Calculated properties

According to r²SCAN, monoclinic ZnMn10N8 (No. 12) has an atomic volume of 10.3 Å3/atom.